1. MgTiIrAl in F-43m: r2SCAN energy of formation -0.73 eV/atom
2. rhombohedral BiCmBr6 in #146: PBEsol PBEsol gap of the bands other than f, at the valence in the Hubbard-I limit 3.7 eV